First-principles data

aluminium nitride, vanadium at the Al position, q = +2 by r2SCAN meta-GGA → distance of the vanadium atom from its nominal lattice position 0.03 Å
a-Al2O3 with a surface OH coverage of 7.2 per nm², reaction O-H* + Si(nPr)Cl3 → O-Si(nPr)Cl2* + HCl (Si(nPr)Cl3 = trichloro(propyl)silane), A = 1.11 nm² per cell by r²SCAN+rVV10 (remark: this method missed its lab check on barriers; one patch of a glass that a learned potential made; other bonds change too; the slab has a lower form) → apparent activation energy relative to the separated reactants -0.78 eV
an extra W atom in amorphous Ru70Ta30, relaxed from the largest voids, mean over sites by r2SCAN meta-GGA (remark: a learned potential made the glass) → Bader partial charge of tungsten at rest, not at the saddle point 0.49 e, QTAIM atomic volume of W at the equilibrium position 14.8 Å3, m_W at the local minimum 0.0 μ_B, nearest-neighbour distance from W at its equilibrium position 2.43 Å
titanium trialuminide (I4/mmm, tetragonal), B at a vacancy trap on the Al sublattice, energetically most favorable Al site by RPBE on rescaled r²SCAN geometries (remark: not checked against measurements) → common logarithm of the vacancy content per matrix atom that puts half of the B in B–vacancy complexes at 100 °C -22.7, common logarithm of the vacancy content per matrix atom that puts half of the B in B–vacancy complexes at 400 °C -13.2, common logarithm of the vacancy content per matrix atom that puts half of the B in B–vacancy complexes at 800 °C -8.8
underdense amorphous InGaZnO4 of density 5.24 g/cm³, O atom (bonded to 1 In and 2 Ga; 3.42 Å from the defect) at an O vacancy holding two H (charge 0; as two H on metals; the missing O was bonded to 2 Ga and 1 Zn; nearest metals Zn at 1.7 Å, Ga at 2.0 Å, Ga at 2.7 Å, Zn at 2.8 Å and Zn at 3.5 Å) by HSE06 on r²SCAN geometries (remark: such values missed their lab check; a learned potential made the glass; includes a lasting rearrangement of the glass) → C_Q(¹⁷O) 5.99 MHz
neutral Si–N hydrolysis of Si(NH2)2(OH)-NH2 (Si3N4 cluster model) in water, neat H₂O, associative path, 3 added explicit H₂O by ωB97M-V/SMD//B3LYP-D4 (remark: this method missed its lab check; the change with temperature is unreliable; ωB97M-V's Si-N barriers are far below those from measured etch rates) → Gibbs free energy barrier at 80 °C (largest rise from the reactants or any preceding minimum) 68.9 kJ/mol, log10(k_Eyring/s⁻¹) per bond at 80 °C in pure water 2.7, Gibbs free energy barrier at 160 °C (largest rise from the reactants or any preceding minimum) 83.0 kJ/mol, log10(k_Eyring/s⁻¹) per bond at 160 °C in pure water 2.9
wurtzite-type CoO(0001) surface with a bridging OH coverage of 5.7 nm⁻² (model of the native oxide of Co), reaction O-H* + Ru(tmm)(CO)3 → O-Ru(CO)3(tmm·H)* (Ru(tmm)(CO)3 = tricarbonyl(trimethylenemethane)ruthenium) at a full inhibitor layer of acetylacetone (enol) (bound by Hacac + OH* → C5H7O2* + H2O; 2.8 per nm²), A = 1.40 nm² per cell by optB88-vdW//r²SCAN+rVV10 (remark: not checked against measurements; other bonds change too; this method nearly closes the oxide's gap) → ΔE_rxn (separated reactants → adsorbed products) -0.13 eV
half-monolayer (2×1) phase of O in triply coordinated sites on Mo(110), Hf atom (in C9H17HfN2; bonded to 2 N and 5 C, and to 2 O of the surface) of reacted HfCp(NMe2)3 (split into C9H17HfN2 (on Mo and O) and C2H6N (on Mo)), adsorption density 0.89 nm⁻² by r²SCAN+rVV10 (remark: other products may be lower) → vertical distance above the highest heavy atom of the adsorbate-free surface 1.8 Å
reaction Co(Me-amd)* → Co* + Me-amd* on Co/Si-terminated CoSi(100), Me-amd: N,N'-dimethylacetamidinate by optB88-vdW//rev-vdW-DF2 (remark: this method puts whole depositions too far uphill) → surface reaction energy ΔE, each adsorbate in its own cell 0.32 eV
reaction in which aqueous acid, as H3O⁺, hydrolyzes the Zr–N bond of a Zr(OH)3-NH2 cluster mimicking an oxidized zirconium nitride surface, explicit solvation by 3 extra waters, 1 molar etchant, hydrolytic mechanism by ωB97M-V/C-PCM//B3LYP-D4 (remark: this method missed its lab check; includes the metal's uptake of water; the metal may hold too few waters) → relative Gibbs energy of the pre-reactive complex (25 °C, separated reactants as zero) -163.3 kJ/mol, transition-state Gibbs energy with respect to the separated reactants (Zr–N scission, 25 °C) -92.0 kJ/mol, Gibbs energy ΔG of the post-reactive complex relative to the reactants at infinite separation (25 °C) -147.8 kJ/mol
isolated Mo adatom at the A step of stepped Rh(111) (square microfacet) by r²SCAN+rVV10 (remark: the adatom is metastable, as it's lower once it enters or rearranges the surface; the slab's magnetism may be an artefact) → step-foot site energy referenced to the terrace -1.190 eV
a-HfO2 with a surface OH coverage of 6.7 per nm², reaction [CH3S]* + Hf(NMe2)4 → NMe2* + [CH3S]Hf(NMe2)3 (Hf(NMe2)4 = tetrakis(dimethylamido)hafnium) at a full inhibitor layer of methanethiol (bound by MeSH + OH* → CH3S* + H2O; 3.3 per nm²), cell footprint 1.19 nm², gas pressure set to 10 Pa by transition-state theory on ωB97M-V//r²SCAN+rVV10 (remark: not checked against measurements; from a constrained structure, not a true saddle; one patch of a glass that a learned potential made; the products lie above the transition state; with estimated vibrations) → base-10 logarithm of the unimolecular rate constant from the adsorbed state in s⁻¹ at 250 °C 5.5
amorphous ternary oxide containing indium and gallium in a mole ratio of 1 to 1, In atom (neighbours O at 2.08, 2.08, 2.10, 2.10 and 2.19 Å; nearest metal Ga at 2.93 Å; 4.74 Å from the defect) at an O vacancy (charge +1; the missing O was bonded to 1 In and 2 Ga; nearest metals Ga at 1.7 Å, In at 1.9 Å, Ga at 2.6 Å, Ga at 3.3 Å and In at 3.4 Å) by LAK on r²SCAN geometries (remark: a learned potential made the glass; this form is never the stable one in HSE06) → integrated s spin density within the atom's PAW sphere 0.001 electrons, on-site p spin magnetisation within the PAW radius 0.002 electrons, on-site d spin population (PAW sphere) 0.001 electrons
Ti(N(CH3)2)Cl2 adsorbed on Al-terminated γ-TiAl(110) by RPBE//rev-vdW-DF2 (remark: the same calculation in rev-vdW-DF2 missed its lab check) → formation energy E_f with respect to solid titanium and gaseous CH4, NH3, HCl and H2 -1.56 eV
c-diindium trioxide, Ga_i center, most stable configuration on the diffusion path by r2SCAN meta-GGA (remark: a rival form or path lies close; not checked against measurements) → lowest principal elastic dipole moment at charge +3 and EF = Ev (positive sign: defect expands the lattice) 20.2 eV, middle principal elastic dipole moment at charge +3, Fermi level at VBM (sign convention: positive expands the crystal) 23.1 eV, largest eigenvalue of the defect force-dipole tensor at charge +3, with the Fermi level at the valence band edge (positive when the defect expands the lattice) 26.7 eV
Zn adatom on a free-standing 1T-TiS2 monolayer with a nearest-neighbour S divacancy across the layer, one vacancy in the top and one in the bottom face by RPBE on r²SCAN+rVV10 geometries (remark: not checked against measurements; the empty opening is metastable) → energy barrier for passing through the monolayer from the landing site 1.02 eV
zinc monoselenide (F-43m, cubic), S_Se at the (111) CTB, rotational twin, defect charge q = 0 by r2SCAN meta-GGA (remark: not checked against measurements) → ΔE_seg (site adjacent to the fault plane, nearest position, negative = segregation favored) 0.002 eV, segregation energy at the lowest-energy site near the fault (negative = bound) 0.000 eV, change in fault energy per 1% of sites, estimated for a dilute random solid solution 0.0 mJ/m²
PI2 + O⁺ + 2e⁻ channel in the electron ionization of gas-phase POI2 by CCSD(T)//ωB97X-D3(BJ) (remark: not checked against measurements) → thermochemical threshold at 0 K 18.31 eV
diffusion of the O vacancy in bulk rock-salt MgO, in the 0 charge state by GGA-PBEsol (remark: not checked against measurements; not relaxed in its magnetic state) → activation energy for migration 4.25 eV
Ge-doped tetragonal Hf0.5Zr0.5O2 (P42/nmc) with 6.25% of the cation sites substituted, lattice-matched to the polar phase's (111) plane under -1% biaxial strain, own minimum-energy orientation, cation disorder from a single Hf15Zr15Ge2O64 SQS by r2SCAN meta-GGA (remark: the same calculation in r2SCAN+rVV10 missed its lab check; the tetragonal cell is distorted, and is tetragonal only on average) → average clamped static dielectric constant 30.0, static permittivity normal to the film at fixed strain, with its fourfold axis at about 55° to the film's normal 28.3, lowest principal static dielectric constant at constant strain 19.0, intermediate principal static κ at fixed strain 30.7, maximum principal static dielectric constant, strain-clamped 40.4
gaseous AlMe2I, name: iododimethylaluminium by B2GP-PLYP-D3(BJ)//ωB97X-D3(BJ) (remark: not checked against measurements) → adiabatic EA 0.54 eV, vertical detachment energy (VDE) of the anion 1.46 eV
divanadium nitride (P-31m, trigonal), Ru_i center by PBEsol on r²SCAN geometries (remark: not checked against measurements) → impurity formation energy of Ru with μ_Ru = E_bulk(Ru) 4.96 eV
[Ru(H2O)6]3+ + C2H6O2 = [Ru(C2H6O2)(H2O)4]3+ + 2 H2O (aqueous), ligand, in any protonation state: ethylene glycol by PBE0-D3(BJ)/SMD//B3LYP-D4 with 12 explicit outer waters (remark: the same calculation in ωB97M-V/SMD missed its lab check; the method's mean absolute error on like measurements is 2.2 log units) → decadic logarithm of the complexation constant at 25 °C 1.6
loss of one O atom from adsorbed WO2I to the surface, forming WOI* and O*, on Si-terminated WSi2(112) in the tetragonal phase by optB88-vdW//rev-vdW-DF2 (remark: this method puts whole depositions too far uphill; the surface itself rearranges) → surface reaction energy ΔE, each adsorbate in its own cell 0.09 eV
scandium-doped wurtzite GaN (37.5% of cation sites), fully relaxed, single Ga30Sc18N48 SQS, single domain by HSE06 hybrid DFT (remark: the same calculation in r2SCAN+rVV10 missed its lab check) → piezoelectric coefficient d33 13.6 pm/V, piezoelectric coefficient d31 -5.2 pm/V, piezoelectric coefficient d15 -2.9 pm/V, film piezoelectric modulus d33,f under substrate clamping, along c 7.76 pm/V
unsupported (11-20) nanosheet of 14 cation layers taken from the wurtzite polymorph of ZnO (P6_3mc), clean slab by r²SCAN+rVV10 (remark: this method missed its lab check) → relative change in interlayer spacing from the bulk value for cation layers 7 and 8 (layer 1 at the surface, mean of the two faces) -0.3 %
aqueous half-reaction [Cr(OH)3(H2O)3] + H⁺ + e⁻ ⇌ [Cr(OH)2(H2O)3] + H2O by PBE0-D3(BJ)/SMD//B3LYP-D4 with no outer waters (remark: the same calculation in ωB97M-V/SMD missed its lab check; the method's mean absolute error on like measurements is 0.38 V) → standard reduction potential vs. SHE -0.31 V
β-Si3N4(0001) with surface densities of 6.0 nm⁻² for NH2 and 6.0 nm⁻² for NH, band of the Mo-N stretch of N bonded to Mo and Si (mixed with the twist of NH2 bonded to two Si; Si-N stretch of N bonded to Mo and Si; one mode per cell) at the reacting site before the step N-MoF5* + NH3 → N-MoF4(NH2)* + HF (earlier: MoF6 binds at N-H and loses F as HF; one surface proton had also moved), in-plane cell area of 1.5 nm² by r²SCAN+rVV10 (remark: not checked against measurements) → infrared band strength per cell for out-of-plane polarisation 200 km/mol
Hf0.5Zr0.5O2:Y,Ce (antipolar Pbca, Y = 6.25% of cations, Ce = 3.12% of cations, compensating V_O = 1.56% of O sites), stress-free, Zr15Hf14Y2CeO63 SQS supercell, one configuration by r²SCAN+rVV10 (remark: not checked against measurements) → energy above the polar orthorhombic phase (Pca2_1) -8.8 meV per formula unit
gas-phase reaction e + MgCl → Cl⁺ + Mg + 2e by r²SCAN-D4//ωB97X-D3(BJ) (remark: not checked against measurements) → thermochemical threshold at 0 K 16.56 eV
SiGe (space group F-43m) doped with 7.3×10²⁰ cm⁻³ Ga occupying 3.12% of the Si sublattice, ordered alloy, periodic dopants in charge state q = 0, undoped lattice parameters from r2SCAN, w/o SOC by LAK on r²SCAN geometries (remark: the same calculation in HSE06 missed its lab check) → calculated Eg(charged) − Eg(neutral) for the undoped host with as many holes in jellium 0.015 eV, optical effective mass for the same hole doping modelled by a uniform neutralising background instead of dopants 0.335 m_0, unscreened plasma energy of the pristine host with as many holes and a uniform compensating background charge 1.74 eV
InAl7N8 (Cm, monoclinic), Ru_In center, ordered alloy by HSE06 hybrid DFT (remark: less sure for a partly filled d or f shell; the host's gap may be too narrow) → (2-/-) charge transition level above the VBM 4.22 eV, (2-/-) charge transition level below the CBM 0.33 eV